Computed values

GGA-PBEsol gives HfCoGe2 [P4/nmm] (+4.5% biaxial strain in the (110) plane) (remark: without LO-TO splitting) a top zone-centre optical mode of 304 cm⁻¹.